* NiPdPt₂ (R-3m, No. 166): r2SCAN unscreened Drude ħω_p 6.93 eV, lowest of the three principal unscreened plasma energies 4.46 eV, quasi-static Q_LSPR (−ε1/ε2) at 633 nm 0.70, total solar absorptance of an opaque surface 25 %, luminous transmittance T_lum for a 10 nm thin film 20 %, hyperbolic bandwidth 0.00 eV
* Ru₂ScTa₂ (Cmcm, No. 63): r2SCAN unscreened Drude ħω_p 3.46 eV, lowest of the three principal unscreened plasma energies 2.61 eV, ħω of the lowest plasmon 15.62 eV, total solar absorptance of an opaque surface 43 %, luminous transmittance T_lum for a 10 nm thin film 14 %, hyperbolic bandwidth 0.00 eV
* RhSc₂Zn₁₆ (R3m, No. 160): r2SCAN unscreened Drude ħω_p 3.27 eV, lowest of the three principal unscreened plasma energies 3.01 eV, ħω of the lowest plasmon 13.15 eV, quasi-static Q_LSPR (−ε1/ε2) at 633 nm 0.11, total solar absorptance of an opaque surface 36 %, luminous transmittance T_lum for a 10 nm thin film 22 %
* Ge₃Ir₅La₂ (Ibam, No. 72): r2SCAN unscreened Drude ħω_p 2.27 eV, lowest of the three principal unscreened plasma energies 1.90 eV, ħω of the lowest plasmon 15.45 eV, quasi-static Q_LSPR (−ε1/ε2) at 633 nm 0.06, total solar absorptance of an opaque surface 44 %, luminous transmittance T_lum for a 10 nm thin film 27 %
* Ir₂LaSn₂ (I4/mmm, No. 139): r2SCAN unscreened Drude ħω_p 4.97 eV, lowest of the three principal unscreened plasma energies 4.32 eV, ħω of the lowest plasmon 14.15 eV, total solar absorptance of an opaque surface 45 %, luminous transmittance T_lum for a 10 nm thin film 27 %, hyperbolic bandwidth 0.00 eV
* Ag₄Y (I4/m, No. 87): r2SCAN unscreened Drude ħω_p 4.53 eV, lowest of the three principal unscreened plasma energies 4.43 eV, ħω of the lowest plasmon 9.81 eV, quasi-static Q_LSPR (−ε1/ε2) at 633 nm 0.42, total solar absorptance of an opaque surface 39 %, luminous transmittance T_lum for a 10 nm thin film 27 %
* Ir₃Mo (P6₃/mmc, No. 194): r2SCAN unscreened Drude ħω_p 5.55 eV, lowest of the three principal unscreened plasma energies 5.50 eV, total solar absorptance of an opaque surface 36 %, luminous transmittance T_lum for a 10 nm thin film 10 %, hyperbolic bandwidth 0.00 eV, average interband dielectric loss factor ε″ over the 800–2500 nm band 49
* Pt2HfAl (P63/mmc): r2SCAN unscreened Drude ħω_p 4.30 eV, lowest of the three principal unscreened plasma energies 2.67 eV, ħω of the lowest plasmon 14.51 eV, total solar absorptance of an opaque surface 53 %, luminous transmittance T_lum for a 10 nm thin film 38 %, hyperbolic bandwidth 0.25 eV
* GaGeMn₂ (I4mm, No. 107): r2SCAN unscreened Drude ħω_p 3.54 eV, lowest of the three principal unscreened plasma energies 1.23 eV, ħω of the lowest plasmon 15.44 eV, total solar absorptance of an opaque surface 44 %, luminous transmittance T_lum for a 10 nm thin film 19 %, hyperbolic bandwidth 0.12 eV
* Pb₃Yb (Pm-3m, No. 221): r2SCAN unscreened Drude ħω_p 4.48 eV, ħω of the lowest plasmon 12.58 eV, quasi-static Q_LSPR (−ε1/ε2) at 633 nm 1.6, total solar absorptance of an opaque surface 20 %, luminous transmittance T_lum for a 10 nm thin film 20 %, average interband dielectric loss factor ε″ over the 800–2500 nm band 90
* LuNiZn₄ (P-6m2, No. 187): r2SCAN unscreened Drude ħω_p 4.88 eV, lowest of the three principal unscreened plasma energies 4.51 eV, ħω of the lowest plasmon 13.57 eV, quasi-static Q_LSPR (−ε1/ε2) at 633 nm 0.13, total solar absorptance of an opaque surface 36 %, luminous transmittance T_lum for a 10 nm thin film 28 %
* Al₉BaNi₂ (P6/mmm, No. 191): r2SCAN unscreened Drude ħω_p 4.12 eV, lowest of the three principal unscreened plasma energies 3.86 eV, ħω of the lowest plasmon 13.48 eV, quasi-static Q_LSPR (−ε1/ε2) at 633 nm 0.15, total solar absorptance of an opaque surface 37 %, luminous transmittance T_lum for a 10 nm thin film 13 %